First-principles data

nickel phosphorus triselenide in R3̄, No. 148
functional: OFR2
remark: not the ground state
net magnetic moment μ: 0.4 μB per atom

MgAsTe₂Br in C2/m, No. 12
functional: HSE06 hybrid DFT
density: 4.676 g/cc
mean nearest-neighbor separation: 2.677 angstrom
lattice parameter along the a axis: 14.27 angstrom
b: 3.994 angstrom
lattice parameter c: 10.83 angstrom
angle between the a and c axes of the conventional cell: 91.21 deg

Sn3Se4 in C2/m
functional: MS-B86bl
remark: doubtful: it includes the strain energy of another functional's geometry
E_f: -0.3 eV per atom

CaZnTeO₅ in C2/c, No. 15
functional: HSE06 hybrid DFT
theoretical bandgap energy: 3.9 eV

lithium superoxide in Pbca, No. 61, (001) face, 3.7 Å thick film
functional: vdW-DF3-opt1
remark: doubtful: it includes the strain energy of another functional's geometry
surface energy per unit area: 0.5 J/m2

CrAl12 in Im-3, (001) surface, 7.5 Å film
functional: DFT (PBEsol)
surface energy per unit area: 1.3 J/m2

TaW₅ in C2/m, No. 12, (100) face, 14.3 Å thick film
functional: r2SCAN meta-GGA
theoretical bandgap energy: 0.0 eV

BaN3Cl in P21/m, neutral N vacancy (2-fold site), 30-atom cell
functional: r2SCAN meta-GGA
M_tot per cell: 1 μ_B

ordered In₀.₄Ga₀.₆Sb in I4̄m2, No. 119
functional: DFT (PBEsol)
minimum optical phonon frequency ω_min at the Γ point (imaginary modes negative): 32.86 cm-1

GaAl₂As₂Sb in Imm2, No. 44
functional: DFT (PBEsol)
remark: doubtful
static k value: 14

AlB2-type magnesium diboride in P6/mmm, No. 191, (101̄1) face, 6.3 Å thick film
functional: r2SCAN meta-GGA
electronic DOS in a window of about ±0.2 eV centered on the Fermi energy: 0.352 states/eV per atom

ordered Hg₀.₂Zn₀.₈S₀.₂Te₀.₈ in Imm2, No. 44, (100) face, 4.3 Å thick film
functional: DFT (PBEsol)
CBM depth below vacuum: 3.3 eV

La₂FeRhSi₄ in Pm, No. 6
functional: r2SCAN meta-GGA
electronic DOS in a window of about ±0.4 eV centered on the Fermi energy: 0.408 states/eV per atom

Hf2Zr2VN5 in C2/m, (110) surface, 11.9 Å film
functional: HSE06 hybrid DFT
electronic DOS in a window of about ±0.2 eV centered on the Fermi energy: 0.184 states/eV per atom
spin polarization near the Fermi level: -13.54 %
max. atomic spin moment m_s: 2.037 μ_B

ScCu₆Si₂ in P4/mmm, No. 123, neutral antisite silicon on the copper sublattice (Si_Cu) (12-fold site), 36-site supercell
functional: HSE06 hybrid DFT
electronic DOS in a window of about ±0.4 eV centered on the Fermi energy: 0.250 states/eV per atom

ScAgTe₂ in P4̄2₁m, No. 113, (101) face, 15.1 Å thick film
functional: DFT (PBEsol)
surface energy per unit area: 0.5 J/m2